DFT results

compound & symmetry & method & result & measured \\
\hline
RbInH2 & C2/m & DFT-r2SCAN & volume 25.9 Å³/atom & - \\
cubic Na$_2$KSb & Fm$\bar{3}$m & HSEsol & computed least direct gap 1.45 eV; density 3.06 g/cm³; energy above competing phases -7 meV/atom & band gap 1.0 eV \\